First-principles data

At the DD-r2SCANH level, C1 Cl1 F3 [Cmc21] (4.5 GPa) shows a theoretical bandgap energy of 11.7 eV. According to PBEsol+DMFT, Cu2WSe5 [C2/m] has a maximum dynamically screened moment of a d shell in the paramagnetic state of 0.012 Bohr magnetons, a highest instantaneous on-site magnetic moment of the d electrons of 0.312 Bohr magnetons and a quasiparticle mass enhancement of 1.001. At the SG4 level, Au2 Co1 Pd1 Sn4 [C2/m] shows a density of electronic states g(E) within roughly 0.2 eV on either side of the Fermi level of 0.528 states/eV per atom. According to DFT (PBEsol), SrO2 [Pnma] (+1.5% biaxial strain in the (010) plane) (remark: doubtful: the k-points may have missed a band edge, or a crossing of bands) has an electron effective mass of 1.11 m_0. According to HSE06 hybrid DFT, Y4Cu2ZnGa [R-3m] has a formation enthalpy of -0.4 eV/atom. According to HSE06 hybrid DFT, Ca1 Li1 [Pm-3m] has a bulk modulus B0 of 16 GPa. At the HSE06 hybrid DFT level, Ba3IrO6 [C2/m] shows a theoretical bandgap energy of 1.7 eV. At the DFT (PBEsol) level, Se8 Ti1 Zr3 [Cmmm] (+3% uniaxial deformation along [010]) shows a strain energy per atom of 8.875 meV atom⁻¹ and a σ (uniaxial, tension positive) of 3.783 GPa. According to MACE-MPA-0 (machine-learned potential), Ag2 Cd1 Ge1 S3 Se1 [Cm] has a Hill shear modulus of 13.80 GPa, an E_Hill of 37.81 GPa, a Poisson's ratio (Hill) of 0.370, a polycrystalline longitudinal sound velocity of 3.718 km s⁻¹, a transverse sound velocity vt of the polycrystalline aggregate of 1.687 km s⁻¹ and a θD from the mean sound velocity of 194.5 K. At the DFT (PBEsol) level, Sc2InAl2N5 [R3m] (at 1.5 GPa) shows an atomic volume of 10 Å^3/atom. According to HSE06 hybrid DFT, B6 C1 Na1 [Amm2] ((001) plane strained biaxially by +2%) has a theoretical Eg^dir of 2.497 eV, a hole effective mass (harmonic mean over directions) of 0.423 m_0, a strain energy per atom of 8.956 meV atom⁻¹ and a mean in-plane stress σ∥ (positive = tensile) of 8.857 GPa. According to DFT (PBEsol), Ag1 Rh7 [Fm-3m] ((001) plane strained biaxially by -2.4%) has an atomic volume of 14 Å^3/atom.